Simulation summary

compound & case & method & result \\
\hline
zircon-type ZrSiO$_4$ & manganese interstitial ($\mathrm{Mn_{i}}$) & DFT-r2SCAN & nearest-neighbour Mn–O distance, charge state +4 1.86 angstrom; nearest-neighbour Mn–O distance, charge state +3 1.85 angstrom; nearest-neighbour Mn–O distance, charge state +2 1.97 angstrom; nearest-neighbour Mn–O distance, charge state +1 2.00 angstrom; nearest-neighbour Mn–O distance, charge state 0 2.04 angstrom; nearest-neighbour Mn–O distance, charge state -3 2.00 angstrom \\
argutite (GeO$_2$) & manganese atom occupying a germanium lattice site (MnGe) & DD-RSH-CAM & nearest-neighbour Mn–O distance, charge state +1 1.81 angstrom; manganese displacement from the lattice site in the +1 charge state 0.13 angstrom; nearest-neighbour Mn–O distance, charge state 0 1.88 angstrom; manganese displacement from the lattice site in the 0 charge state 0.00 angstrom; nearest-neighbour Mn–O distance, charge state -1 1.92 angstrom; manganese displacement from the lattice site in the -1 charge state 0.00 angstrom \\